Simulation summary

hexagonal SiO₂ (silicon(IV) oxide) in P6₃22, +2.4% strain along the [0001] axis, no transverse cell relaxation by PET-OMAD-S (machine-learned potential) -> E_strained − E_unstrained 6.432 meV atom⁻¹, uniaxial stress σ (positive in tension) 5.364 GPa
MgZn2In2O6 in R3m, -2% biaxial strain in the (11-20) plane by r2SCAN -> E_strained − E_unstrained 5.629 meV atom⁻¹, direction-averaged in-plane stress σip (positive for tension) -3.476 GPa
tetragonal GaIr₂Mg in P4/mmm, -0.75% (100) biaxial strain by PET-OMAD-S (machine-learned potential) -> E_strained − E_unstrained 1.836 meV atom⁻¹, direction-averaged in-plane stress σip (positive for tension) -2.849 GPa
monoclinic Ba₄BrI₄P in C2/m, +0.8% (100) biaxial strain by PBEsol -> E_strained − E_unstrained 0.718 meV atom⁻¹, direction-averaged in-plane stress σip (positive for tension) 0.316 GPa
trigonal AlInN₃Sc in P3m1, -2.25% strain along the [1-100] axis, no transverse cell relaxation by PET-MAD-S 1.6 (machine-learned potential) -> E_strained − E_unstrained 7.401 meV atom⁻¹, uniaxial stress σ (positive in tension) -10.11 GPa
hexagonal MoN₂Zn in P6₃mc, (10-10)-plane biaxial strain: +3%, cell clamped out of plane by HSE06 -> E_strained − E_unstrained 37.16 meV atom⁻¹, direction-averaged in-plane stress σip (positive for tension) 17.67 GPa
trigonal AlInO₆W in P312, -1% (10-10) biaxial strain by PBEsol -> E_strained − E_unstrained 2.691 meV atom⁻¹, direction-averaged in-plane stress σip (positive for tension) -4.138 GPa
hexagonal-diamond Ge in P63/mmc, +1.2% biaxial strain in the (11-20) plane by PBEsol -> E_strained − E_unstrained 3.111 meV atom⁻¹, direction-averaged in-plane stress σip (positive for tension) 1.838 GPa
orthorhombic AlGa₃P₂Sb₂ in Cmm2, uniaxial strain ∥ [001]: +4.5% by SevenNet-0 (machine-learned potential) -> E_strained − E_unstrained 8.140 meV atom⁻¹, uniaxial stress σ (positive in tension) 2.403 GPa
orthorhombic Cd₄PbSe₅ in Imm2, shear strain of +1.8% between the [100] and [010] directions by PBEsol -> E_strained − E_unstrained 0.194 meV atom⁻¹, τ_shear 0.115 GPa
tetragonal AlGaN₂ in P4/nmm, +1.6% (001) biaxial strain by LDA -> E_strained − E_unstrained 6.024 meV atom⁻¹, direction-averaged in-plane stress σip (positive for tension) 6.520 GPa
cubic HgTe (mercury(II) telluride) in F-43m, uniaxial strain ∥ [111]: +3% by PET-OMat-S (machine-learned potential) -> E_strained − E_unstrained 5.906 meV atom⁻¹, uniaxial stress σ (positive in tension) 1.605 GPa
monoclinic LaO₁₀Pd₄Y₃ in Pm, (001)-plane biaxial strain: +2.4%, cell clamped out of plane by PET-MAD-S 1.6 (machine-learned potential) -> E_strained − E_unstrained 15.77 meV atom⁻¹, direction-averaged in-plane stress σip (positive for tension) 7.691 GPa
thortveitite-type indium digermanate, +1.5% (001) biaxial strain by r²SCAN+D3(BJ) -> E_strained − E_unstrained 3.446 meV atom⁻¹, direction-averaged in-plane stress σip (positive for tension) 2.826 GPa
monoclinic Au₂C₂N₂OS in Pm, +1% (001) biaxial strain by PET-OMat-S+D3(BJ) (machine-learned potential) -> E_strained − E_unstrained 0.214 meV atom⁻¹, direction-averaged in-plane stress σip (positive for tension) 0.192 GPa
half-Heusler TiPtGe in F-43m, -1.5% biaxial strain in the (110) plane by PET-MAD-S 1.6 (machine-learned potential) -> E_strained − E_unstrained 6.886 meV atom⁻¹, direction-averaged in-plane stress σip (positive for tension) -4.289 GPa